Crystal, Functional, r(Ta–nearest Mo) [Å]
Ta in place of one Mo atom 1.2 Å below the Si-terminated hexagonal MoSi2(10-11) surface, rev-vdW-DF2, 3.21